Calculated properties

DD-r²SCANH run on ScOF (scandium oxyfluoride) [Pca2₁, no. 29] finished: excess of the least direct gap over the band gap by DD-r2SCANH = 0.08 eV
r²SCAN+rVV10 run on half-Heusler ZnNaAs finished: formation energy = -0.38 eV/atom
r2SCAN run on HfOS (hafnium oxysulfide) [P2₁3, no. 198], (211) slab finished: surface energy = 1.17 J/m2
r2SCAN run on Mo₃Sc [Pm-3n, no. 223] finished: formation energy = 0.21 eV/atom
r²SCAN+U ΔSCF, scaled to measurement run on ThBaNaF₇ [P2₁/m, no. 11] finished: estimated energy of Eu²⁺'s lowest 4f-5d absorption = 3.36 eV
VASP (PBEsol with hybrid band edges) run on CuScO2, doped with 10^20.4 cm⁻³ Mg, grown at 1100 °C with anion share 0.8 and copper share 1 and 10^0 bar of hydrogen (remark: hydrogen from H2 or its compound with the anion, whichever gives it the lower chemical potential) finished: log10 of the holes per cm³ = 17.86, log10 of the compensating charge per cm³ = 20.37, log10 of the solubility per cm³ = 20.81, supersaturation = -0.211 eV
r2SCAN run on Ni₄ZrCa [F-43m, no. 216] finished: formation energy = -0.22 eV/atom
RPBE run on Bi₃Pd₂Ni₂Sb [Pmm2, no. 25], (001) slab finished: adsorption energy of H by RPBE = -0.34 eV, adsorption energy of O by RPBE = 0.91 eV, adsorption energy of H less that of O by RPBE = -1.25 eV
r²SCAN+rVV10 run on Y₂GeI₂ [P3m1, no. 156] finished: volume = 32.5 Å³/atom
r²SCAN+rVV10 run on Ga₂MgTe₄ [R-3m, no. 166] finished: magnetic moment = 0.00 μB/atom
r²SCAN+rVV10 run on RhLaSi₂ [Cmcm, no. 63] finished: density = 6.45 g/cm³, energy above competing phases = 6 meV/atom, cohesive energy = 5.92 eV/atom, states at Fermi level = 0.47 per eV per atom
r²SCAN+rVV10 run on SnLaI [P-3m1, no. 164] finished: volume = 37.1 Å³/atom
PBE run on RaIr2 [P6/mmm] finished: density = 12.37 g/cm³, cohesive energy = 5.30 eV/atom, states at Fermi level = 1.29 per eV per atom
r2SCAN run on Au₄BaCs [P6/mmm, no. 191] finished: volume = 31.0 Å³/atom
Our DFT code (PBEsol) run on Si: silicon with 1 B and 2 O added, and 2 Si removed, in charge state −1, structure 7c752b finished: energy from the start = 0.29 eV
r2SCAN run on ZrAs₂O₇ (zirconium pyroarsenate) [P2₁/c, no. 14] finished: volume = 16.0 Å³/atom
r2SCAN run on GdRhAl4Si2 [P4/mmm], interstitial H finished: binding energy of one added H atom = -0.62 eV, volume that one added H atom takes up = 3.0 Å³, change of the cell's net moment with one H atom added = 0.07 μB
HSE06 run on TlAsSe₂ [P2₁, no. 4] finished: calculated band gap = 1.57 eV
r²SCAN+rVV10 run on MgCa₁₂O₁₃ [R-3, no. 148] finished: magnetic moment = 0.00 μB/atom
r2SCAN run on LuNiBC [P4/nmm] finished: density = 9.38 g/cm³, energy above competing phases = -59 meV/atom, cohesive energy = 6.34 eV/atom, states at Fermi level = 0.16 per eV per atom
a hydrogen-like model (on r²SCAN's band mass) run on Th₃LaN₅ [P3m1, no. 156], Sr dopant on a La site (Sr_La) (remark: a hydrogen-like estimate) finished: defect's acceptor level, above the valence-band top = 0.01 eV, defect's deepest level, from the nearer band edge = 0.01 eV
r2SCAN run on Li₃OCl (lithium oxychloride) [Pm-3m, no. 221] finished: density = 2.10 g/cm³, energy above competing phases = 25 meV/atom, cohesive energy = 3.77 eV/atom
PBE run on La₃Li₄Ge₄ [Immm, no. 71], (011) slab finished: surface energy = 0.94 J/m2
PBE run on Ni₄YCa [F-43m, no. 216] finished: density = 6.51 g/cm³, energy above competing phases = 7 meV/atom, cohesive energy = 4.50 eV/atom, states at Fermi level = 1.12 per eV per atom